Calculated properties

gas-phase dissociative electron attachment e⁻ + MeNHNH2 → CH3NNH2⁻ + H, parent molecule: methylhydrazine / CCSD(T)//ωB97X-D3(BJ) (remark: not checked against measurements) / 0 K thermochemical limit for the reaction 3.40 eV
gas-phase dissociative ionization e⁻ + BBr3(PMe3) → BBr3⁺ + PMe3 + 2 e⁻ / B2GP-PLYP-D3(BJ)//ωB97X-D3(BJ) (remark: not checked against measurements) / 0 K thermochemical limit for the reaction 11.95 eV
gas-phase ion-pair formation e⁻ + WOCl4(OMe2) → WOCl4⁻ + Me2O⁺ + e⁻ / ωB97M-V//ωB97X-D3(BJ) (remark: not checked against measurements) / 0 K thermochemical limit for the reaction 6.64 eV
the gas-phase dissociative electron attachment e⁻ + Ti(vinyl)Cl3 → Ti(vinyl)Cl2 + Cl⁻ / CCSD(T)//ωB97X-D3(BJ) (remark: not checked against measurements; some of this molecule's thresholds have a large triples correction) / 0 K thermochemical limit for the reaction 0.60 eV
the gas-phase dissociative electron attachment e⁻ + SnCl2(py) → SnCl2⁻ + pyridine, py: pyridine / r²SCAN-D4//ωB97X-D3(BJ) (remark: not checked against measurements) / 0 K thermochemical limit for the reaction -0.62 eV
gas-phase ion-pair formation e⁻ + Pt(CO)2(CNMe) → Pt(CO)2⁺ + CNMe⁻ (as loosely held pieces) + e⁻, CNMe: methyl isocyanide / r²SCAN-D4//ωB97X-D3(BJ) (remark: not checked against measurements) / 0 K thermochemical limit for the reaction 10.81 eV
the gas-phase dissociative ionization e⁻ + CF3CH2I → CF3CHI + H⁺ + 2 e⁻, parent molecule: 1,1,1-trifluoro-2-iodoethane / CCSD(T)//ωB97X-D3(BJ) / 0 K thermochemical limit for the reaction 17.87 eV
gas-phase dissociative ionization e⁻ + MoO(NMe2)2 → Mo(NMe2)2⁺ + O + 2 e⁻ / ωB97M-V//ωB97X-D3(BJ) (remark: not checked against measurements) / 0 K thermochemical limit for the reaction 12.56 eV
gas-phase dissociative electron attachment e⁻ + Te(NH2)(NEtMe) → Te(NH2)⁻ + NEtMe / PBE0-D3(BJ)//ωB97X-D3(BJ) (remark: not checked against measurements) / 0 K thermochemical limit for the reaction 0.23 eV
electron-attachment-induced cleavage of vapor-phase TiCl$_{3}$(NH$_{3}$) into neutral TiCl$_{2}$(NH$_{3}$) and the atomic chlorine anion / B2GP-PLYP-D3(BJ)//ωB97X-D3(BJ) (remark: not checked against measurements) / 0 K thermochemical limit for the reaction 0.99 eV
the gas-phase dissociative electron attachment e⁻ + SiF2(NEt2) → SiF2⁻ + NEt2 / B2GP-PLYP-D3(BJ)//ωB97X-D3(BJ) (remark: not checked against measurements) / 0 K thermochemical limit for the reaction 1.81 eV
gas-phase dipolar dissociation e⁻ + Ir(CO)$_{3}$ → Ir(CO)$_{2}$⁻ + CO⁺ + e⁻ / CCSD(T)//ωB97X-D3(BJ) (remark: not checked against measurements) / 0 K thermochemical limit for the reaction 13.17 eV
dissociative electron capture by SnH$_{2}$(OH) in the gas phase giving SnH$_{2}$ + OH⁻ / PBE0-D3(BJ)//ωB97X-D3(BJ) (remark: not checked against measurements) / 0 K thermochemical limit for the reaction 1.14 eV
gas-phase dissociative electron attachment e⁻ + MoCp2(NH2) → MoCp(NH2)⁻ + Cp / ωB97M-V//ωB97X-D3(BJ) (remark: not checked against measurements) / 0 K thermochemical limit for the reaction 3.14 eV
dissociative electron capture by ZnH(NH$_{2}$) in the gas phase giving ZnH + NH$_{2}$⁻ / r²SCAN-D4//ωB97X-D3(BJ) (remark: not checked against measurements) / 0 K thermochemical limit for the reaction 2.91 eV
the gas-phase dissociative electron attachment e⁻ + HfCl3(NHMe) → HfCl2(NHMe) + Cl⁻ / PBE0-D3(BJ)//ωB97X-D3(BJ) (remark: not checked against measurements) / 0 K thermochemical limit for the reaction 1.72 eV
gas-phase dissociative ionization e⁻ + BMe2(NMe3) → BMe2⁺ + NMe3 + 2 e⁻ / B2GP-PLYP-D3(BJ)//ωB97X-D3(BJ) (remark: not checked against measurements) / 0 K thermochemical limit for the reaction 6.99 eV
gas-phase dissociative ionization e⁻ + SiEt(NMe2)2 → Si(NMe2)2⁺ + C2H5 + 2 e⁻ / r²SCAN-D4//ωB97X-D3(BJ) (remark: not checked against measurements) / 0 K thermochemical limit for the reaction 8.84 eV
dissociative electron attachment to gas-phase PdS producing Pd⁻ and S / CCSD(T)//ωB97X-D3(BJ) (remark: not checked against measurements) / 0 K thermochemical limit for the reaction 2.13 eV
gas-phase dissociative electron attachment e⁻ + AlH(NMe2) → Al(NMe2) + H⁻ / r²SCAN-D4//ωB97X-D3(BJ) (remark: not checked against measurements) / 0 K thermochemical limit for the reaction 1.31 eV
dissociative electron ionisation of an isolated GeH$_{2}$(AsH$_{3}$) molecule giving neutral GeH(AsH$_{3}$), H⁺ and 2 outgoing electrons / r²SCAN-D4//ωB97X-D3(BJ) (remark: not checked against measurements) / 0 K thermochemical limit for the reaction 16.45 eV
gas-phase dissociative ionization e⁻ + ZnMe(CF3) → ZnMe⁺ + CF3 + 2 e⁻ / B2GP-PLYP-D3(BJ)//ωB97X-D3(BJ) (remark: not checked against measurements) / 0 K thermochemical limit for the reaction 10.38 eV
gas-phase dissociative ionization e⁻ + Ni(CO)3(PMe3) → Ni(CO)2(PMe3) + CO⁺ + 2 e⁻ / ωB97M-V//ωB97X-D3(BJ) (remark: not checked against measurements) / 0 K thermochemical limit for the reaction 15.33 eV
the gas-phase dissociative electron attachment e⁻ + GaMe2(nPr) → GaMe2⁻ + nPr / r²SCAN-D4//ωB97X-D3(BJ) (remark: not checked against measurements) / 0 K thermochemical limit for the reaction 1.90 eV
gas-phase dissociative electron attachment e⁻ + LaH(vinyl)2 → La(vinyl)2 + H⁻ / B2GP-PLYP-D3(BJ)//ωB97X-D3(BJ) (remark: not checked against measurements) / 0 K thermochemical limit for the reaction 2.35 eV
the gas-phase dissociative ionization e⁻ + AsHPh → AsH⁺ + Ph + 2 e⁻ / ωB97M-V//ωB97X-D3(BJ) (remark: not checked against measurements) / 0 K thermochemical limit for the reaction 12.53 eV
electron-attachment-induced cleavage of vapor-phase SiH$_{3}$(OCH$_{2}$CF$_{3}$) into neutral SiH$_{2}$(OCH$_{2}$CF$_{3}$) and the atomic hydrogen anion / PBE0-D3(BJ)//ωB97X-D3(BJ) (remark: not checked against measurements) / 0 K thermochemical limit for the reaction 3.13 eV
the gas-phase dissociative ionization e⁻ + RuI4 → RuI3 + I⁺ + 2 e⁻ / r²SCAN-D4//ωB97X-D3(BJ) (remark: not checked against measurements; includes a large, rough spin-orbit shift) / 0 K thermochemical limit for the reaction 12.24 eV
electron-impact fragmentation of CoCl$_{2}$(OH$_{2}$) gas into the cation CoCl(OH$_{2}$)⁺ and the atomic anion Cl⁻ / ωB97M-V//ωB97X-D3(BJ) (remark: not checked against measurements) / 0 K thermochemical limit for the reaction 7.74 eV
gas-phase ion-pair formation e⁻ + WCpH2 → WCpH⁺ + H⁻ + e⁻ / PBE0-D3(BJ)//ωB97X-D3(BJ) (remark: not checked against measurements; a ground state's spin is unsure) / 0 K thermochemical limit for the reaction 8.62 eV
the gas-phase dissociative ionization e⁻ + MnCp2 → MnCp + Cp⁺ + 2 e⁻ / PBE0-D3(BJ)//ωB97X-D3(BJ) (remark: not checked against measurements; a ground state's spin is unsure) / 0 K thermochemical limit for the reaction 10.75 eV
the gas-phase dissociative electron attachment e⁻ + NiOI → NiI + O⁻ / PBE0-D3(BJ)//ωB97X-D3(BJ) (remark: not checked against measurements) / 0 K thermochemical limit for the reaction 1.85 eV